gas-phase ion-pair formation e⁻ + Ni(OH)(dmamp) → Ni(dmamp)⁺ + OH⁻ + e⁻, dmamp: 1-dimethylamino-2-methyl-2-propoxo by r2SCAN-D4//ωB97X-D3(BJ) (remark: not checked against measurements) => thermochemical threshold E$_{th}$(0 K) 8.81 eV
OH-covered monoclinic HfO$_2$(-111) (2.3 terminal OH nm⁻², 2.3 bridging OH nm⁻²), band of the antisymmetric Hf-O stretch of O bonded to three Hf and Mo (mixed with the symmetric Mo-F stretch of F bonded to Hf and Mo; the 2nd highest in wavenumber of 3 such; one mode per cell) at the reacting site after the step O-MoF5* + H2O → O-MoF4(OH)* + HF (earlier: MoF6 binds at O-H and loses F as HF), 1.3 nm² cell by rev-vdW-DF2 (remark: such values missed their lab check in r2SCAN+rVV10; other bonds also changed, which the equation doesn't show; the product may have lower forms) => harmonic normal-mode frequency 524 cm^-1
bare (100) surface of ZrN, ordered monolayer of the amine C18H39N (R-NH2 → RNH2*, R = octadecyl), 4.77 molecules per nm², 1 per cell by r2SCAN+rVV10 on rev-vdW-DF2 geometries (remark: not checked against measurements) => ΔE$_{rxn}$ per molecule (vs uncoated surface + gas, negative if favourable) -2.37 eV, φ (uncoated substrate) 2.29 eV
the reaction CH3CHCH* → CH3CCH* + H* on Al/Cu-terminated η2-CuAl(001) (axes b < c < a) by rev-vdW-DF2 (remark: this method missed its lab check) => activation energy (E$_a$) relative to the adsorbed reactant state 0.96 eV
bare (110) surface of RuO$_2$, ordered monolayer of the amine C4H11N (R-NH2 → RNH2*, R = butyl) by optB88-vdW on rev-vdW-DF2 geometries (remark: this kind of calculation missed its lab check; r2SCAN+rVV10's magnetism here may be an artefact; at one density or more, without spin, though the layer may be magnetic) => packing density with the lowest energy per molecule among 2.55, 3.4 and 5.1 2.55 molecules/nm²
Zn at the coincidence interface of Rh(111) with TiN(001), one solute atom per 1.00 nm², matched at 16:11 surface cells, rotated by 4.3°, TiN strained by 2.4% and -0.8% by RPBE (remark: not checked against measurements; an idealized interface, with no sites tried inside the TiN) => E$_{seg}$ at the most favorable segregation site, relative to a substitutional site in bulk Rh (negative if bound) -0.18 eV
α-Al$_2$O$_3$, N$_\text{O}$–Cu$_\text{i}$ center, charge 0, C1 symmetry, local vibrational mode: the only one by HSE06 at r2SCAN's lattice (remark: its lab check passed, but had no case like this; may lie within the host's longitudinal optical band) => mode frequency (harmonic) 895 cm^-1
MoO2(acac)2 adsorbed on Mo(321), acac: acetylacetonate by RPBE//rev-vdW-DF2 (remark: the same calculation in rev-vdW-DF2 missed its lab check on binding energies; some starts fell apart, so it may be short-lived) => ΔG$_{ads}$ (harmonic approximation, 200 °C, 10 Pa) -1.92 eV, ΔG$_{ads}$ (harmonic approximation, 300 °C, 10 Pa) -1.55 eV, ΔG$_{ads}$ (harmonic approximation, 400 °C, 10 Pa) -1.19 eV